PET-OMat-S+D3(BJ) (machine-learned potential) run on SBr [Aea2] (remark: doubtful: it relaxed to a cell whose proportions differ from the given one's by over 8%; without LO-TO splitting) finished: top optical phonon = 559 cm⁻¹
HSE06 hybrid DFT run on InZnF6 [R-3], +3.6% [0001]/[1-100] shear strain (remark: without LO-TO splitting) finished: top optical phonon = 561 cm⁻¹
DFT (PBEsol) run on cesium hexafluoroosmate(V) [R-3], under uniaxial strain of -1.5% in the [1-100] direction (remark: without LO-TO splitting) finished: top optical phonon = 663 cm⁻¹
MACE-MPA-0 (machine-learned potential) run on ZnNi2Sc2 [Immm] (remark: without LO-TO splitting) finished: top optical phonon = 243 cm⁻¹
r2SCAN meta-GGA run on AlIn4Sb5 [I-4m2], +1.5% [110]/[001] shear strain (remark: without LO-TO splitting) finished: top optical phonon = 305 cm⁻¹
PET-OMat-S (machine-learned potential) run on InCuAgSc [F-43m], (001) plane strained biaxially by -1% (remark: without LO-TO splitting) finished: top optical phonon = 203 cm⁻¹
HSE06 hybrid DFT run on AlCo3Ti2 [R-3m], using the Sc2Co3Al cell parameters (remark: doubtful: it relaxed to a cell whose proportions differ from the given one's by over 8%; without LO-TO splitting) finished: top optical phonon = 463 cm⁻¹
EAM (force field) run on Al4AuMg [C2/m] (remark: without LO-TO splitting) finished: top optical phonon = 319 cm⁻¹
PET-OMat-S (machine-learned potential) run on Nb3Si5As [C2] (remark: without LO-TO splitting) finished: top optical phonon = 380 cm⁻¹
PET-OMat-S+D3(BJ) (machine-learned potential) run on Ga3In2AsP4 [R3m] (remark: without LO-TO splitting) finished: top optical phonon = 370 cm⁻¹
r2SCAN meta-GGA run on Al3InSb4 [P3m1], (11-20) plane strained biaxially by +3% (remark: without LO-TO splitting) finished: top optical phonon = 306 cm⁻¹
AM05 run on rock-salt ZrN [Fm-3m], -2.4% biaxial strain in the (111) plane, other dimensions held (remark: without LO-TO splitting) finished: top optical phonon = 549 cm⁻¹
DFT (PBEsol) run on Mg3Y2Zr [P4/mmm] (remark: without LO-TO splitting) finished: top optical phonon = 246 cm⁻¹
DFT (PBEsol) run on AlGaBAs3 [Imm2] (remark: without LO-TO splitting) finished: top optical phonon = 581 cm⁻¹
SevenNet-l3i5 (machine-learned potential) run on In5Al2As4Sb3 [R3m] (remark: without LO-TO splitting) finished: top optical phonon = 325 cm⁻¹
PET-OMat-S (machine-learned potential) run on Sc2TiGaC [P4/mmm] (remark: without LO-TO splitting) finished: top optical phonon = 586 cm⁻¹